Simulation summary

LDA run on hexagonal Cd6SeS5 (space group P-62m, #189) finished: heat of formation = -0.65 eV atom⁻¹
optPBE-vdW run on L10 NiFe (space group P4/mmm, #123), -3% uniaxial strain parallel to [100] finished: softest optical mode frequency at q = 0 (negative if unstable) = 192.6 cm^-1
r2SCAN run on MnPd2In (space group Fm-3m), at 5 GPa (remark: without LO-TO splitting) finished: highest Γ-point phonon frequency = 198 cm^-1
PBEsol run on monoclinic Sr2CdO2Br2 (space group C2/m, #12) (remark: doubtful: two programs disagree under PBEsol) finished: directionally averaged hole effective mass (harmonic mean) = 1.956 mₑ
PBEsol run on rhombohedral ordered In0.4Al0.6P (space group R-3m, #166) finished: heat of formation = -0.22 eV atom⁻¹
HSE06 run on cubic VCu (space group Pm-3m, #221) finished: heat of formation = 0.35 eV atom⁻¹
PBEsol run on TiCrSn2O8 (space group Immm) finished: softest optical mode frequency at q = 0 (negative if unstable) = 60.81 cm^-1
PBEsol run on InGa5As6 (space group R3) finished: heat of formation = -0.28 eV atom⁻¹